Calculated properties

HgScAlSe2Te2 (C2), on the lattice of HgAlGaSe2Te2 by evGW0@r²SCAN => calculated electronic band gap 2.01 eV
CdCu2O4 (I41/a, No. 88) by WC => calculated electronic band gap 0.26 eV